Simulation summary

Crystal	Space group	Method	Mean atomic volume [Å3/atom]
Ba5GeTa36O96	C2	r2SCAN	13.1
Ga6MgNi6	Immm	r2SCAN	13.0